formula	symmetry	theory	calculated energy gap [eV]
vanadium molybdenum carbide (V5MoC4)	P4/m, No. 83	DFT-LDA	0.00
Al3InP4S12Se4	P1, No. 1	r2SCAN meta-GGA	2.40
hafnium titanium oxide (Hf3TiO8)	P-4m2, No. 115	HSE06 hybrid DFT	3.81
intermetallic Au5In4Bi	P3m1, No. 156	HSE06 hybrid DFT	0.00